Simulation summary

Q: What does r²SCAN+rVV10 give for ZrI2 (space group No. 194)?
A: The formation energy is -1.02 eV/atom.
In the lab, ZrI2 (phase not stated) shows a formation enthalpy of -259.41 kJ/mol (298 K).